gas-phase formation of Al(SiCl3)Cl2 and HCl from AlCl3 and SiHCl3 by silylation by ωB97M-V//ωB97X-D3(BJ) (remark: not checked against measurements) => molar reaction enthalpy Δ_rH at T = 298 K 149.8 kJ/mol, ΔG_rxn (100 °C, 1 bar) 152.2 kJ/mol, ΔG_rxn (200 °C, 1 bar) 153.9 kJ/mol, ΔG_rxn (300 °C, 1 bar) 155.6 kJ/mol, ΔG_rxn (400 °C, 1 bar) 157.4 kJ/mol
gaseous GeMe2F2, name: difluorodimethylgermane by PBE0-D3(BJ)//ωB97X-D3(BJ) (remark: not checked against measurements; the ion is at best metastable) => anion vertical electron detachment energy (VEDE) 2.10 eV
reaction Ru(tmm)(CO)3* → Ru(CO)3* + tmm* on Ru(0001) precovered with 3.8 NH per nm², 1.59 nm² cell, tmm: trimethylenemethane by rev-vdW-DF2 (remark: this method missed its lab check on clean surfaces' barriers; an adsorbed state may be short-lived; the barrier may be too high, as the path starts above the reactants' lowest state; DFT didn't follow the whole path) => forward barrier E_a,fwd, referenced to the adsorbed reactant 0.86 eV
pair of neutral C and Tc atoms in vacuum, technetium projectile, carbon target at rest, energies in the laboratory system, classical scattering by the repulsive branch of the lowest state identified by scalar-relativistic r2SCAN (remark: not checked against measurements) => S_n(E = 915 eV) 418 eV Å², S_n(E = 2745 eV) 766 eV Å², S_n(E = 9151 eV) 1210 eV Å², S_n(E = 27454 eV) 1600 eV Å²
the gas-phase dissociative ionization e⁻ + SiCl2BrI → SiClBrI + Cl⁺ + 2 e⁻ by r2SCAN-D4//ωB97X-D3(BJ) (remark: not checked against measurements) => 0 K thermochemical limit for the reaction 17.37 eV
bare a-InGaZnO4, surface O atom (bonded to 3 Ga; 2.8 Å below the surface's top heavy atom) by r2SCAN ΔSCF on r2SCAN+rVV10 geometries (remark: its lab check passed, but had no case like this; one small patch, and a learned potential made the glass) => O 1s ionization potential (IP, relative to vacuum, aligned to one experimental line) 535.98 eV, XPS chemical shift of O 1s from the substrate component -0.05 eV, initial-state contribution to the substrate-referenced oxygen 1s binding-energy shift -0.31 eV, ΔBE_final(O 1s) vs. substrate peak 0.26 eV
YPdGa2 (Cmcm), r2SCAN-optimized geometry with lattice parameters a < c < b by HSE06 => ρλ along the a axis at constant λ 14.4 ×10⁻¹⁶ Ω m², b-axis ρ₀λ figure of merit in the constant-mean-free-path approximation 17.5 ×10⁻¹⁶ Ω m², product of bulk resistivity and electron mean free path for current along c, with constant mean free path 16.0 ×10⁻¹⁶ Ω m², ρλ product (constant mean free path, from the direction-averaged conductivity) 15.8 ×10⁻¹⁶ Ω m²
gaseous [NiBr2]2 by ωB97M(2)//PBE0-D3(BJ) (remark: a ground state's spin is unsure) => energy of the quintet relative to the singlet 3.2 kJ/mol
a-GeS2, one H2 molecule, lowest-energy site in one cell, centered 3.29 Å from the nearest atom of the pristine glass, shortest contact H–S 3.15 Å by r2SCAN on r2SCAN+rVV10 geometries (remark: not checked against measurements; a learned potential made the glass) => gas insertion energy E_ins (w.r.t. the free gas, negative for binding) -0.04 eV
NiSi (Pnma), interstitial Zn by r2SCAN (remark: not checked against measurements; it pushes an atom of Ni off its site) => solution energy of Zn relative to bulk Zn 2.33 eV
P2* ⟶ 2 P* on Al3Ta(110) with Al termination by rev-vdW-DF2 (remark: the barrier may be too low, as DFT didn't follow the whole path) => P–P separation in the transition state of the bond undergoing scission 2.91 Å, magnitude of the imaginary frequency at the transition state in the rigid-slab approximation 119 cm-1, net Bader charge of the adsorbate at the transition state -3.24 e, E_ZPE(TS) − E_ZPE(IS) -0.03 eV
reaction SiH3SiH2SiH2* → SiH3SiH2* + SiH2* on Si/Ti-terminated C54-TiSi2(131) (axes a < b < c) by RPBE//rev-vdW-DF2 (remark: a bond is so stretched that an adsorbate may be little more than its pieces; the barrier may be too low, as DFT didn't follow the whole path) => forward barrier E_a,fwd, referenced to the adsorbed reactant 0.64 eV
TaN(10-11) surface reaction Ta(NH3)F4* → Ta(NH2)F4* + H* (ε phase, N-terminated slab) by optB88-vdW//rev-vdW-DF2 (remark: the same calculation in rev-vdW-DF2 missed its lab check) => forward barrier E_a,fwd, referenced to the adsorbed reactant 1.23 eV
cyclo[C(CH3)CH2CH2CHCH]* on Al/Sc-terminated Al3Sc(111) by rev-vdW-DF2 => q_ads (Bader) -0.68 e, Δφ on adsorption at 1.16 nm² per adsorbate -0.64 eV, highest harmonic vibrational frequency of the adsorbate 3012 cm-1
dissociation step *MoO2(CH3)Cl → *MoO2Cl + *CH3 on the (111) facet of Mo by r2SCAN+rVV10//rev-vdW-DF2 (remark: this method puts whole depositions too far uphill) => Δ_rE for separately adsorbed species -0.38 eV
Si–O bond cleavage in SiF3-OSi(OSiH3)3 (a cluster model of SiO2) by OH⁻ in aqueous solution, 3 added explicit waters, c(etchant) = 1 mol/L, along the associative path by LC-ωPBE-D3(BJ)/SMD//B3LYP-D4 (remark: this method missed its lab check; no saddle was found, so a constrained structure stands in for it) => Gibbs free energy of the first transition state (Si-O bond formation and H transfer) relative to the separated reactants at 25 °C 38.6 kJ/mol
the aqueous cleavage of the Si-N bond of Si(NH2)F2-NH2 (a cluster model of silicon nitride) by H3PO4, 3 further explicit waters, etchant at 1 mol/L, associative path by LC-ωPBE-D3(BJ)/SMD//B3LYP-D4 (remark: this method missed its lab check) => Gibbs free energy of association of the separated reactants into the reactant complex at 25 °C 20.0 kJ/mol, Gibbs free energy of the first transition state (Si-O bond formation and H transfer) relative to the separated reactants at 25 °C 25.9 kJ/mol, Gibbs energy change from the separated reactants to the first intermediate (adduct) at 25 °C 22.2 kJ/mol, Gibbs free energy change from the separated reactants to the second intermediate, an adduct, at 25 °C -34.3 kJ/mol, Gibbs free energy of the third intermediate (adduct) relative to the separated reactants at 25 °C -37.8 kJ/mol, ΔG‡ for H transfer via TS3 measured from the separated reactants at 25 °C -22.7 kJ/mol
gaseous GaF3(CO), name: carbonyltrifluorogallium by ωB97M-V//ωB97X-D3(BJ) (remark: DFT may falsely share the charge between the ion's pieces) => energy change of the cation on relaxation from the neutral geometry (cation consists of weakly bound fragments) -1.70 eV
NiSi2 (Fm-3m), (111)-oriented surface, outer planes as cut: Si/Ni/Si/Si at depths of 0.0/0.8/1.6/3.1 Å by rev-vdW-DF2 (remark: not checked against measurements) => E_vac − E_F 4.76 eV; vs observed: NiSi2 (Fm-3m): work function 5.03 eV
Ru-terminated RuSi(100) surface, CsCl structure type, atomically flat and clean, 1×1 lateral periodicity by r2SCAN + Boltzmann transport (remark: this method missed its lab check on pure metals) => non-specularity 1 − p of electron scattering (0 if specular) 0.163, one surface's contribution to (ρ − ρ_0)d in a thick film 5.40 μΩ cm nm, 1 - p, unrelaxed (0 for a specular surface) 0.069, (ρ − ρ_bulk)·d per surface of a thick film in the fully diffuse limit 33.11 μΩ cm nm
HfSiO4 (I41/amd), vacancy of Si, charge 0, spin 1, about C1 symmetry, nucleus: O with 1 Si at 1.63 Å and 2 Hf at 2.15 to 2.23 Å, 3.28 Å from the atom with the most spin by PBEsol on HSE06 geometries (remark: a lower, rearranged state exists; the state is in doubt; the sign means little, as η is near 1) => C_Q(¹⁷O) -2.34 MHz
amorphous In-Ga oxide (In:Ga = 3:1), O atom (neighbours In at 2.00 Å (which has 5 O), In at 2.07 Å (5 O), In at 2.10 Å (6 O)), defect-free, quenched sample 2, 1 eV broadening, energy scale calibrated to ZnO's measured peak by LAK with a full core hole on r2SCAN geometries (remark: such values missed their lab check; a learned potential made the glass) => oxygen K-edge XAS onset (0.25 Mb cross-section threshold) 531.74 eV, centroid energy of the O K-edge absorption spectrum between 528 and 548 eV 537.96 eV, oxygen K-edge absorption peak energy (1st of 2 peaks) 533.2 eV, O K-edge photoabsorption peak location (no. 2 of 2) 537.6 eV
substrate-free 1L 2H-MoTe2 containing an intralayer C interstitial by HSE06 (remark: the defect holds the carrier little better than the perfect sheet does; such values missed their lab check) => (-1/0) charge transition level above the VBM 1.73 eV, (-1/0) charge transition level below the CBM -0.16 eV, charge-state transition energy E(0/-1) on the absolute vacuum scale -3.49 eV, (-2/-1) charge transition level above the VBM 1.76 eV, (-2/-1) charge transition level below the CBM -0.19 eV, charge-state transition energy E(-1/-2) on the absolute vacuum scale -3.45 eV
disordered RuO2 on Ru(0001) with an OH density of 3.8 nm⁻² (ruthenium native-oxide model), reaction Hacac → C5H7O2* + H* (by C-H scission; Hacac = acetylacetone (enol)), cell footprint 1.57 nm², gas pressure set to 10 Pa by transition-state theory on optB88-vdW//r2SCAN+rVV10 (remark: r2SCAN+rVV10 missed its lab check on sticking probabilities; a structure isn't fully relaxed; its electronic state is in doubt; one patch of a glass that a learned potential made; the path was followed in a higher electronic state; with estimated vibrations) => common logarithm of the forward reaction rate coefficient (per second, from the adsorbed state) at 250 °C 4.6
reaction AlH3(N(CH3)3)* → AlH3* + N(CH3)3* on Al/Ni-terminated NiAl(110) precovered with 6.4 Cl per nm², simulation cell of 0.94 nm² in the surface plane by optB88-vdW//rev-vdW-DF2 (remark: the same calculation in rev-vdW-DF2 missed its lab check on clean surfaces' barriers; the search may have missed a lower arrangement of the layer; only an estimate, as no saddle converged) => transition-state energy referenced to the vapour-phase reactant -1.05 eV
the reaction CHC* → C2* + H* on Co/Si-terminated CoSi2(110) by harmonic transition-state theory on r2SCAN+rVV10//rev-vdW-DF2 (remark: the same calculation in rev-vdW-DF2 missed its lab check on barriers) => log10 k_f(200 °C) in s⁻¹ -0.4, log10 k_f(300 °C) in s⁻¹ 2.0, log10 k_f(400 °C) in s⁻¹ 3.7, log10 of the reverse rate coefficient in s⁻¹ per surface site at 300 °C, for unit coverages of the reacting species 4.0
AsCl3-adsorbed α-cristobalite SiO2 (101) surface, 4.9 single silanol groups/nm², coverage 0.61 × 10¹⁴ cm⁻², molecular state by ωB97M-V//r2SCAN+rVV10 (remark: the same calculation in r2SCAN+rVV10 missed its lab check) => adsorption energy E_ads (negative = exothermic) -0.58 eV
amorphous In-Ga-Zn-O (In:Ga:Zn = 2:1:1), O atom (bonded to 2 In, 1 Ga and 1 Zn at 2.02 to 2.34 Å), non-defective cell, melt-quench realization 6 by LAK on r2SCAN geometries (remark: such values missed their lab check; a learned potential made the glass) => C_Q(¹⁷O) 2.39 MHz
H-terminated Si(001)-(2×1), reaction SiHCl(g) + H* → SiH2Cl* (insertion in a surface bond) at a surface Si atom, 2.36 nm² slab cell by transition-state theory on RPBE//r2SCAN+rVV10 (remark: not checked against measurements) => log₁₀ of the rate of crossing the barrier from the gas, per free site, in s⁻¹, at p = 1 Torr and T = 400 °C 1.9, log₁₀ of the rate of crossing the barrier from the gas, per free site, in s⁻¹, at p = 1 Torr and T = 600 °C 1.9, log₁₀ of the rate of crossing the barrier from the gas, per free site, in s⁻¹, at p = 1 Torr and T = 800 °C 1.9, log₁₀ of the rate of crossing the barrier from the gas, per free site, in s⁻¹, at p = 1 Torr and T = 1000 °C 2.0
Fe single atom + V_S(top) + V_S(bottom), same column, in free-standing 1H-MoS2 monolayer, at its adsorption site by r2SCAN+rVV10 (remark: this method missed its lab check) => absolute out-of-plane displacement from the sheet mid-plane 1.81 Å
freestanding Hf0.5Zr0.5O2 membrane with (111) faces and 10 cation layers, derived from the monoclinic P21/c polymorph, clean surfaces, Hf and Zr occupying alternate lattice planes by one-shot HSE06 on r2SCAN+rVV10 orbitals and geometries (remark: not checked against measurements; the k-mesh can miss a band edge) => bulk-based electron affinity of the surface with the higher vacuum level 2.62 eV, EA (bulk band edge, lower-vacuum-level surface) 2.57 eV
sulfur-doped InAs (F-43m) with a dopant concentration of 5.6×10²⁰ atoms/cm³ (3.12% of the arsenic replaced), host at its undoped r2SCAN+rVV10 lattice constants, with regularly spaced neutral dopants by r2SCAN (remark: the same calculation in HSE06 missed its lab check) => Δm*_opt/m*_opt due to SOC (rigid-band undoped host, same electron count) 0.0 %